Cs2AgF4 (space group I4/mmm), (100) surface, 11.1 Å film / HSE06 (remark: doubtful: it includes the strain energy of another functional's geometry) / surface energy per unit area 0.12 J/m2
monoclinic VGe$_{2}$O$_{6}$(001) surface (space group C2/c, monoclinic), t$_{film}$ = 10.4 Å / HSE12s / total magnetic moment per atom 0.11 μB/atom
Ag2SnAsSe4 (space group P1), neutral Se interstitial, 32-atom cell / r2SCAN+rVV10 (remark: doubtful: the cells may differ in a second way, such as a distortion that only some of them made, so their differences needn't come from the stated change) / DOS near E$_{F}$ (about ±0.4 eV) 0.274 states/eV per atom
Nb3Rh (space group Pm-3n) / optB88-vdW / DOS near E$_{F}$ (about ±0.4 eV) 0.946 states/eV per atom
tetragonal La$_{5}$CSe$_{4}$ (space group I4, tetragonal), neutral H interstitial (H$_{i}$), supercell of 40 atoms / HSE06 / DOS near E$_{F}$ (about ±0.4 eV) 0.381 states/eV per atom
orthorhombic Pd$_{2}$Al (space group Pnma, orthorhombic), Au atom occupying a Pd lattice site (AuPd) (site 2 of 2), 1/16 substitution / HSE06 / DOS near E$_{F}$ (about ±0.4 eV) 0.277 states/eV per atom
GdZnAsO (space group P4/nmm), neutral As-on-Gd antisite, 32-atom cell, from the pure elements / BEEF-vdW (remark: doubtful: it includes the strain energy of another functional's geometry) / formation energy 5.93 eV
tetragonal Y$_{4}$SiAs$_{2}$Se(100) surface (space group I$\bar{4}$m2, tetragonal), t$_{film}$ = 14.3 Å / PBEsol / DOS near E$_{F}$ (about ±0.2 eV) 0.181 states/eV per atom
monoclinic Mg$_{3}$ZnIn (space group C2/m, monoclinic) / r2SCAN / E$_{f}$ -0.07 eV/atom
Sr3FeN3 (space group P63/m), neutral Li interstitial, 28-atom cell / PBEsol / DOS near E$_{F}$ (about ±0.4 eV) 0.472 states/eV per atom / M$_{tot}$ per cell 0.007 Bohr magnetons / largest local spin magnetic moment μ$_{spin}$ 1.409 Bohr magnetons
cubic ScNiSn(110) surface (space group F$\bar{4}$3m, cubic), t$_{film}$ = 8.6 Å / LDA / DOS near E$_{F}$ (about ±0.2 eV) 0.729 states/eV per atom
monoclinic FePd$_{8}$Ni$_{2}$ (space group C2/m, monoclinic) / r2SCAN / atomic volume 14.1 A^3/atom
orthorhombic LaPt$_{3}$Au (space group Imm2, orthorhombic) / optB88-vdW / theoretical band gap 0.00 eV
tetragonal Nb$_{5}$Cr$_{4}$Fe(110) surface (space group P4/mmm, tetragonal), t$_{film}$ = 8.6 Å / r2SCAN+rVV10 (remark: doubtful: it includes the strain energy of another functional's geometry) / surface energy per unit area 2.65 J/m2
monoclinic AcLaTl$_{2}$Te$_{3}$Se (space group Pm, monoclinic) / HSE06 / θ$_{D}$^el 149.7 K
pyrite-type MgO$_{2}$, Re atom occupying a Mg lattice site (ReMg), 1/8 substitution / vdW-DF / M$_{tot}$ per cell 1.043 Bohr magnetons / largest local spin magnetic moment μ$_{spin}$ 0.622 Bohr magnetons
orthorhombic Au$_{8}$CuIn$_{2}$ (space group Immm, orthorhombic), neutral antisite Au on the In sublattice (AuIn), supercell of 33 atoms / r2SCAN / average outward breathing displacement of the defect's nearest neighbours -0.026 angstrom / maximum change in position of a host atom 0.311 angstrom
InSb-IV (space group Cmcm, orthorhombic), Li atom occupying an In lattice site (LiIn) (site 1 of 2), 1/12 substitution / PET-OMat-S (machine-learned potential) / energy of substitution -0.39 eV
tetragonal Ba$_{2}$S (space group P4/nmm, tetragonal), neutral Ba monovacancy (VBa) (13-fold site), supercell of 24 atoms, under sulfur-rich conditions / LDA (remark: doubtful: it includes the strain energy of another functional's geometry) / formation energy -0.43 eV
MgRhCo2C (space group Pmmm), Al substituting for Mg, 1 in 6 / r2SCAN / lattice parameter a 3.796 angstrom / unit-cell parameter b 3.798 angstrom / c 4.018 angstrom / average bond length at the dopant site (12 nearest neighbors) 2.672 angstrom / ΔV$_{atom}$/V$_{atom}$ -0.472 %
tetragonal ordered CdSe$_{0.8}$Te$_{0.2}$(100) surface (space group I$\bar{4}$, tetragonal), t$_{film}$ = 9.7 Å / GAM / CBM depth below vacuum 4.39 eV
TiNiCuAl (space group F-43m) / PBEsol / minimum optical phonon frequency ω$_{min}$ at the Γ point (imaginary modes negative) 132.4 1/cm
trigonal HfZr$_{2}$Se$_{3}$Te$_{3}$ (space group P3m1, trigonal), neutral Zr monovacancy (VZr) (next to 3 Se and 3 Te), supercell of 36 atoms / MS1 / DOS near E$_{F}$ (about ±0.4 eV) 0.233 states/eV per atom
wurtzite GaN (space group P63mc), Te substituting for Ga, 1 in 18 / PBEsol / energy of substitution 6.34 eV
Ni6Cu5Al (space group Immm), (001) surface, 5.3 Å film / r2SCAN+rVV10 / vacuum work function 4.94 eV
rhombohedral Nb$_{2}$CSb(11$\bar{2}$0) surface (space group R$\bar{3}$m, rhombohedral), t$_{film}$ = 11.4 Å / r2SCAN / vacuum work function 4.03 eV
Hf5Zn (space group P4/mmm), (110) surface, 6.7 Å film / LDA / DOS near E$_{F}$ (about ±0.2 eV) 1.383 states/eV per atom
cubic BaCuAs (space group P2$_{1}$3, cubic), K atom occupying a Ba lattice site (KBa), 1/16 substitution / PBEsol / energy of substitution 1.56 eV
Re₂SeTe₃ (space group P1̄), 2D slab, layer number N = 1 / r2SCAN+rVV10 / CBM depth below vacuum 3.86 eV
rhombohedral BeHgS$_{2}$(11$\bar{2}$0) surface (space group R3m, rhombohedral), t$_{film}$ = 9.3 Å / PBEsol / CBM depth below vacuum 4.27 eV
rhombohedral Hf$_{4}$Zr$_{3}$C$_{7}$ (space group R$\bar{3}$m, rhombohedral), neutral antisite Zr on the Hf sublattice (ZrHf) (site 1 of 2), 42-atom supercell, elemental reference states / SevenNet-0 (machine-learned potential) / formation energy 0.29 eV
monoclinic Cd$_{3}$Se$_{2}$Te(010) surface (space group Cc, monoclinic), t$_{film}$ = 3.8 Å / vdW-DF-cx / theoretical lowest direct bandgap 1.666 eV